DFT results

We ran derived from HSE06, and from the study of doping limits (r2SCAN, against HSE06's band edges) on Nd1 O1 Sb1 Zn1 [#129] and found that its energy difference between the n-type and p-type doping limits is 1.48 eV.
We ran derived from HSE06, and from the study of doping limits (r2SCAN, against HSE06's band edges) on In1 O6 Sb1 Zn2 [#146] and found that its energy difference between the n-type and p-type doping limits is 1.39 eV.
When Ca3Al2P4 [C2/c] is calculated with derived from HSE06, and from the study of doping limits (r2SCAN, against HSE06's band edges), the energy difference between the n-type and p-type doping limits is 2.34 eV.
When PtIn6Ga2O8 [Fm-3m] is calculated with derived from HSE06, and from the study of doping limits (r2SCAN, against HSE06's band edges), the energy difference between the n-type and p-type doping limits is 1.95 eV.
We ran derived from HSE06, and from the study of doping limits (r2SCAN+rVV10, against HSE06's band edges) on Cd3 Se1 Te2 [#9] and found that its energy difference between the n-type and p-type doping limits is 2.16 eV.
When Mg4ZnO5 [C2/m] is calculated with derived from HSE06, and from the study of doping limits (r2SCAN, against HSE06's band edges), the energy difference between the n-type and p-type doping limits is 3.72 eV.
When zinc tungstate [#13] is calculated with derived from HSE06, and from the study of doping limits (r2SCAN, against HSE06's band edges), the energy difference between the n-type and p-type doping limits is 2.82 eV.
We ran derived from HSE06, and from the study of doping limits (r2SCAN, against HSE06's band edges) on Ga3 In1 N4 [#8] and found that its energy difference between the n-type and p-type doping limits is 3.21 eV.